{"compound": "3C-SiC", "system": "germanium replacing silicon", "method": "DD-RSH-CAM", "distance from the Ge atom to its nearest neighbour, C (charge 0) [Å]": 1.95, "displacement of the Ge atom from the lattice site (charge 0) [Å]": 0.00}